Computed values

| Crystal | Symmetry | Functional | Remark | Result |
|---|---|---|---|---|
| orthorhombic Sr2ZnSbP | Cmc2_1 | r2SCAN+rVV10 | - | pressure derivative of the band gap -28.3 meV/GPa; computed ∂Eg/∂(ln V) 1.17 eV; computed hydrostatic deformation potential of the lowest direct gap (dE/d ln V) 1.02 eV; inverse volume compressibility 41.5 GPa |
| TaBO4 | I41/amd | DFT-r2SCAN | - | pressure derivative of the band gap 21.8 meV/GPa; computed ∂Eg/∂(ln V) -6.45 eV; computed hydrostatic deformation potential of the lowest direct gap (dE/d ln V) -6.39 eV; inverse volume compressibility 295 GPa |
| triclinic Sr6Cr2RuO12 | P-1 | r2SCAN+U | - | pressure derivative of the band gap 2.5 meV/GPa; computed ∂Eg/∂(ln V) -0.34 eV; d(log moment)/d(log volume) 0.47; inverse volume compressibility 136 GPa |
| Sr11Ru10O33 | P-1 | DFT-r2SCAN | - | pressure derivative of the band gap -2.2 meV/GPa; computed ∂Eg/∂(ln V) 0.35 eV; d(log moment)/d(log volume) 0.34; inverse volume compressibility 161 GPa |
| orthorhombic CaGaB3O7 | Cmme | DFT-r2SCAN | - | pressure derivative of the band gap 24.7 meV/GPa; computed ∂Eg/∂(ln V) -4.70 eV; computed hydrostatic deformation potential of the lowest direct gap (dE/d ln V) -4.52 eV; inverse volume compressibility 190 GPa |
| cubic Zr6In2S | Fm-3m | DFT-r2SCAN | - | pressure derivative of the band gap -3.0 meV/GPa; computed ∂Eg/∂(ln V) 0.32 eV; computed hydrostatic deformation potential of the lowest direct gap (dE/d ln V) 0.20 eV; inverse volume compressibility 105 GPa |
| CuCr4VSe8 | F-43m | DFT-r2SCAN | - | pressure derivative of the band gap -4.3 meV/GPa; computed ∂Eg/∂(ln V) 0.34 eV; computed hydrostatic deformation potential of the lowest direct gap (dE/d ln V) 0.24 eV; d(log moment)/d(log volume) 0.45; inverse volume compressibility 79.4 GPa |
| calcite-type chromium(III) borate | - | r2SCAN+U | - | pressure derivative of the band gap 17.3 meV/GPa; computed ∂Eg/∂(ln V) -3.60 eV; computed hydrostatic deformation potential of the lowest direct gap (dE/d ln V) -3.38 eV; d(log moment)/d(log volume) 0.16; inverse volume compressibility 207 GPa |
| triclinic C6H2O2N2Cl2 | P-1 | r2SCAN+rVV10 | - | pressure derivative of the band gap -58.8 meV/GPa; computed ∂Eg/∂(ln V) 0.74 eV; computed hydrostatic deformation potential of the lowest direct gap (dE/d ln V) 0.83 eV; inverse volume compressibility 12.6 GPa |
| monoclinic C5H14N2O7Se2V | P2_1 | r2SCAN+rVV10 | - | pressure derivative of the band gap 20.4 meV/GPa; computed ∂Eg/∂(ln V) -0.46 eV; computed hydrostatic deformation potential of the lowest direct gap (dE/d ln V) -0.58 eV; inverse volume compressibility 22.5 GPa |
| Sn2VF6 | C2/c | r2SCAN+U | - | pressure derivative of the band gap 197 meV/GPa; computed ∂Eg/∂(ln V) -3.21 eV; computed hydrostatic deformation potential of the lowest direct gap (dE/d ln V) -3.22 eV; d(log moment)/d(log volume) 0.01; inverse volume compressibility 16.3 GPa |
| monoclinic Ag2TeSe2S | Cc | r2SCAN+rVV10 | - | pressure derivative of the band gap -427 meV/GPa; computed ∂Eg/∂(ln V) 4.70 eV; inverse volume compressibility 11.0 GPa |
| BiScTeO6 | P-31c | DFT-r2SCAN | - | pressure derivative of the band gap -4.1 meV/GPa; computed ∂Eg/∂(ln V) 0.55 eV; computed hydrostatic deformation potential of the lowest direct gap (dE/d ln V) 0.55 eV; inverse volume compressibility 133 GPa |
| bøgvadite (Na2Ba2SrAl4F20) | - | DFT-r2SCAN | - | pressure derivative of the band gap 82.7 meV/GPa; computed ∂Eg/∂(ln V) -5.57 eV; computed hydrostatic deformation potential of the lowest direct gap (dE/d ln V) -5.57 eV; inverse volume compressibility 67.3 GPa |
| tetragonal CdAu2F8 | P4/mcc | DFT-r2SCAN | - | pressure derivative of the band gap 2.7 meV/GPa; computed ∂Eg/∂(ln V) -0.07 eV; computed hydrostatic deformation potential of the lowest direct gap (dE/d ln V) -0.07 eV; inverse volume compressibility 24.3 GPa |
| monoclinic CrH2P3O10·2H2O | P2/c | r2SCAN+U+rVV10 | - | pressure derivative of the band gap 45.7 meV/GPa; computed ∂Eg/∂(ln V) -1.38 eV; computed hydrostatic deformation potential of the lowest direct gap (dE/d ln V) -1.47 eV; d(log moment)/d(log volume) 0.01; inverse volume compressibility 30.2 GPa |
| InTi4Se8 | F-43m | DFT-r2SCAN | - | pressure derivative of the band gap 4.0 meV/GPa; computed ∂Eg/∂(ln V) -0.22 eV; computed hydrostatic deformation potential of the lowest direct gap (dE/d ln V) -0.17 eV; d(log moment)/d(log volume) 0.43; inverse volume compressibility 54.9 GPa |
| orthorhombic cesium beryllium phosphate (CsBePO4) | Pnma | DFT-r2SCAN | - | pressure derivative of the band gap 125 meV/GPa; computed ∂Eg/∂(ln V) -7.86 eV; computed hydrostatic deformation potential of the lowest direct gap (dE/d ln V) -7.86 eV; inverse volume compressibility 63.0 GPa |
| Sr2Pb2HoCu3O8 | P4/mmm | DFT-r2SCAN | 4f levels left out; 4f moments left out | pressure derivative of the band gap -1.6 meV/GPa; computed ∂Eg/∂(ln V) 0.18 eV; d(log moment)/d(log volume) 0.28; inverse volume compressibility 114 GPa |
| hexagonal Mo2SeS3 | P-6m2 | r2SCAN+rVV10 | - | pressure derivative of the band gap -31.2 meV/GPa; computed ∂Eg/∂(ln V) 1.26 eV; computed hydrostatic deformation potential of the lowest direct gap (dE/d ln V) -1.78 eV; inverse volume compressibility 40.2 GPa |
| hexagonal lanthanum oxysulfide | P-3m1 | DFT-r2SCAN | - | pressure derivative of the band gap 22.4 meV/GPa; computed ∂Eg/∂(ln V) -2.35 eV; computed hydrostatic deformation potential of the lowest direct gap (dE/d ln V) -3.31 eV; inverse volume compressibility 105 GPa |
| monoclinic Ba3TiMo2O9 | C2 | r2SCAN+U | - | pressure derivative of the band gap -10.3 meV/GPa; computed ∂Eg/∂(ln V) 1.75 eV; computed hydrostatic deformation potential of the lowest direct gap (dE/d ln V) 1.45 eV; d(log moment)/d(log volume) 0.45; inverse volume compressibility 169 GPa |
| hexagonal Rb3Al2H9 | P6_3/mmc | DFT-r2SCAN | - | pressure derivative of the band gap 100 meV/GPa; computed ∂Eg/∂(ln V) -1.73 eV; computed hydrostatic deformation potential of the lowest direct gap (dE/d ln V) -2.13 eV; inverse volume compressibility 17.2 GPa |
| BaMo2O3(PO4)(P2O7) | Cc | r2SCAN+U | - | pressure derivative of the band gap -10.3 meV/GPa; computed ∂Eg/∂(ln V) 0.58 eV; computed hydrostatic deformation potential of the lowest direct gap (dE/d ln V) 0.58 eV; d(log moment)/d(log volume) 0.02; inverse volume compressibility 56.6 GPa |
| monoclinic Au2HfTe3 | C2/m | r2SCAN+rVV10 | - | pressure derivative of the band gap -35.6 meV/GPa; computed ∂Eg/∂(ln V) 1.69 eV; computed hydrostatic deformation potential of the lowest direct gap (dE/d ln V) 1.59 eV; inverse volume compressibility 47.3 GPa |
| orthorhombic LiFePtO4 | Imma | r2SCAN+U | - | pressure derivative of the band gap -1.8 meV/GPa; computed ∂Eg/∂(ln V) 0.21 eV; computed hydrostatic deformation potential of the lowest direct gap (dE/d ln V) 0.16 eV; d(log moment)/d(log volume) 0.01; inverse volume compressibility 120 GPa |
| rhombohedral TiP2Se6 | R3 | r2SCAN+rVV10 | - | pressure derivative of the band gap -102 meV/GPa; computed ∂Eg/∂(ln V) 1.77 eV; computed hydrostatic deformation potential of the lowest direct gap (dE/d ln V) 1.58 eV; inverse volume compressibility 17.4 GPa |
| trigonal W3Te2Se4 | P3m1 | r2SCAN+rVV10 | - | pressure derivative of the band gap 56.2 meV/GPa; computed ∂Eg/∂(ln V) -1.90 eV; computed hydrostatic deformation potential of the lowest direct gap (dE/d ln V) -1.90 eV; inverse volume compressibility 33.8 GPa |
| Ag2SiTe2Se | Cmc21 | r2SCAN+rVV10 | - | pressure derivative of the band gap 49.8 meV/GPa; computed ∂Eg/∂(ln V) -2.43 eV; computed hydrostatic deformation potential of the lowest direct gap (dE/d ln V) -2.99 eV; inverse volume compressibility 48.8 GPa |
| tetragonal Ca3Fe2Zr2SiO12 | I4_1/acd | r2SCAN+U | - | pressure derivative of the band gap 5.9 meV/GPa; computed ∂Eg/∂(ln V) -0.75 eV; computed hydrostatic deformation potential of the lowest direct gap (dE/d ln V) -0.49 eV; d(log moment)/d(log volume) 0.03; inverse volume compressibility 128 GPa |
| pseudo-hollandite RbCr5Se8 | - | DFT-r2SCAN | - | pressure derivative of the band gap -38.1 meV/GPa; computed ∂Eg/∂(ln V) 1.92 eV; computed hydrostatic deformation potential of the lowest direct gap (dE/d ln V) 0.83 eV; d(log moment)/d(log volume) 0.40; inverse volume compressibility 50.4 GPa |
| Ca5In2As6 | Pbam | r2SCAN+rVV10 | - | pressure derivative of the band gap -1.9 meV/GPa; computed ∂Eg/∂(ln V) 0.10 eV; computed hydrostatic deformation potential of the lowest direct gap (dE/d ln V) 0.10 eV; inverse volume compressibility 53.1 GPa |